{"compound": "a-HfO2 with a surface OH coverage of 6.7 per nm²", "system": "reaction C6H5FN* + H* → FC6H4NH2 at a full inhibitor layer of FC6H4NH2 (bound by FC6H4NH2 + OH* → C6H5NF* + H2O; 3.3 per nm²), simulation cell cross-section 1.19 nm²", "method": "transition-state theory on ωB97M-V//r²SCAN+rVV10", "remark": "r2SCAN+rVV10 missed its lab check on layers' densities and losses; one patch of a glass that a learned potential made; with estimated vibrations", "log10 of the rate constant of the forward reaction in s⁻¹ (250 °C)": 1.5}